## monoclinic K<sub>3</sub>Na<sub>2</sub>ReO<sub>6</sub> (C2/m, monoclinic)
r²SCAN results
mean Bader charge (K): 0.83 e
mean Bader charge (Na): 0.88 e
mean Bader charge (Re): 3.09 e
mean Bader charge (O): -1.22 e

## tetragonal Ca<sub>4</sub>MgAg<sub>5</sub> (P4/mmm, tetragonal)
r²SCAN results
mean Bader charge (Ca): 1.33 e
mean Bader charge (Mg): 1.48 e
mean Bader charge (Ag): -1.36 e

## orthorhombic La<sub>3</sub>Ga<sub>5</sub>Al<sub>6</sub> (Pmmn, orthorhombic)
r²SCAN results
mean Bader charge (La): 1.35 e
mean Bader charge (Ga): -1.64 e
mean Bader charge (Al): 0.69 e

## tetragonal Ca<sub>2</sub>Au<sub>3</sub>Ga<sub>4</sub>Sb (P-4m2, tetragonal)
r²SCAN results
mean Bader charge (Ca): 1.45 e
mean Bader charge (Au): -1.21 e
mean Bader charge (Ga): 0.24 e
mean Bader charge (Sb): -0.23 e